First-principles data

1. orthorhombic C7H6NNaO3S2 (P212121, #19), (012) facet, H termination above H, H and NaHOS, from the bulk band edges: r2SCAN+rVV10 electron affinity (EA) 3.08 eV
2. MgSiP2 (Pna21), Si vacancy, in the growth that favours it most: r2SCAN with HSE06 band edges (remark: further charges may be stable) defect formation energy E^f for a mid-gap Fermi level 2.35 eV
3. Cu3Ag (P4/mmm), dilute Sn solute: r2SCAN (remark: it replaces Ag; with a chemical potential of 0.0 eV for the replaced atom) E_sol relative to the pure solute element 0.01 eV
4. tetragonal ordered Sn0.75Ge0.25 (P-4m2, #115), Sn vacancy diffusion, path: the easiest: r2SCAN on a learned potential's paths diffusion barrier 0.39 eV
5. rhombohedral holmium aluminum borate (R32, #155), (11-23) facet, O termination above 2 O, O and Ho, from the bulk band edges: r2SCAN (remark: 4f levels left out) ionization potential 7.71 eV
6. monoclinic AlCuTeSe (Cc, #9), (11-1) facet, Se termination above Al, from the bulk band edges: r2SCAN electron affinity (EA) 3.58 eV
7. tetragonal AcSF (P4/nmm, #129), self-trapped electron polaron: r2SCAN (remark: no self-trapped carrier was found) EST 0.00 eV
8. gallium arsenide, Te–vacancy pair moving on the As sublattice, q = +2: HSE06 (remark: The guest and the vacancy have formal charges of one sign, so they may repel, and be kept together only by the definition; The lowest form's or the saddle's largest moves, in the smaller cell and then in HSE06, add up to over 0.8 Å, so HSE06's value is less sure) ΔEm for 3D migration 2.81 eV
9. monoclinic Ga2CuAgTe2Se2 (C2, #5), Ga vacancy defect (Vac_{Ga}), site 2b at 0 0.27 0.5: r2SCAN+rVV10 with HSE06 band edges (remark: further charges may be stable) unpaired electron number in the q = -2 state 1, unpaired electron number in the q = -3 state 0.00
10. rhombohedral Bi3SbTe6 (R-3m, #166): r2SCAN+rVV10 formation energy -0.24 eV per atom
11. cubic magnesium orthogermanate (Fd-3m, #227), (100) facet, half a layer of Mg2O4 termination above Ge: r2SCAN outward shift δz of outer O atoms with respect to mid-slab 0.14 Å, outward shift δz of outer Mg atoms with respect to mid-slab -0.44 Å
12. baddeleyite (zirconia), Cu at an interstitial site (Cu_{i}): r2SCAN with HSE06 band edges (remark: further charges may be stable) zero-phonon line for electron capture in charge state +2 2.84 eV, E_rel (e⁻ capture at q = +2) 1.24 eV, mean phonon energy ħω for electron capture at q = +2 53 meV, classical NMP barrier (e⁻ capture, initial charge state +2) 0.52 eV, luminescence band maximum for radiative capture of an electron by the defect with charge +2 1.60 eV, emission FWHM at 300 K for electron capture in charge state +2 0.69 eV
13. Au0.762Pt0.238Al2 (Fm-3m), random alloy: r2SCAN formation energy -0.60 eV per atom
14. orthorhombic TiGeSi (Fdd2, #43), (113) facet, TiGeSi termination above TiGeSi: r2SCAN avg. surface energy γs 1.57 J/m2, half the trace of the mean surface stress tensor (tensile positive) 0.9 N/m
15. rhombohedral Y6TeO12 (R-3, #148), O vacancy defect (Vac_{O}), site 18f at 0.03 0.22 0.4, in the growth that favours it most: r2SCAN with HSE06 band edges formation energy E_f of the defect with charge +2 for a Fermi level at the top of the valence band -3.02 eV
16. monoclinic Mg6SeS5 (C2/m, #12), substitutional Eu on the Mg site (Eu_{Mg}), site 8j at 0.24 0.33 0.75: r2SCAN with HSE06 band edges (+/0) donor level above the valence band 1.43 eV, donor ionization energy (+/0) 2.11 eV
17. C14 Be2W, (10-10) facet, half a layer of Be termination above 2 Be and W2Be: r2SCAN γ_surf 3.49 J/m2
18. orthorhombic silicon disulfide, substitutional Cr on the Si site (Cr_{Si}): r2SCAN+rVV10 with HSE06 band edges emission FWHM at 300 K for electron capture in charge state 0 0.31 eV
19. monoclinic Sn2Cd2AsP3 (C2, #5), Cd vacancy defect (Vac_{Cd}), in the growth that favours it most: r2SCAN+rVV10 with HSE06 band edges (remark: further charges may be stable) formation energy E_f of the defect with charge 0 for a Fermi level at the top of the valence band 2.17 eV, formation energy E_f of the defect with charge -2 for a Fermi level at the top of the valence band 3.08 eV
20. tetragonal tungsten trioxide (P-421m, #113), (001) facet, half a layer of O termination above W, from the bulk band edges: r2SCAN ionization potential 7.96 eV
21. triclinic zinc ultraphosphate (P-1, #2), (010) facet, O termination above O, 2 O, P, PO, P and O: r2SCAN position of filled surface states above the valence band edge 0.89 eV, surface LUMO depth below the bulk conduction band minimum 1.52 eV, mean in-plane tensile surface stress 0.5 N/m
22. CuAuIn2S4 (Fmm2), interstitial H, in the growth that favours it most: r2SCAN with HSE06 band edges defect formation energy E^f for a mid-gap Fermi level 0.92 eV
23. (CoxRh1−x)2MnGe (x = 0.25) (Fm-3m, #225), random solid solution: r2SCAN mixing enthalpy ΔH_mix -0.1 meV/atom, solid-solution interaction parameter W -0.002 eV per shared site, net magnetic spin moment μ_spin 1.26 μ_B/atom, theoretical density 9.74 g/cc, (V − V_Vegard)/V_Vegard 0.9 %
24. monoclinic PdTa2S6 (C2/m, #12), substitutional N on the S site (N_{S}), site 4i at 0.34 0 0.46, in the growth that favours it most: r2SCAN+rVV10 with HSE06 band edges defect formation energy E^f for a mid-gap Fermi level 2.06 eV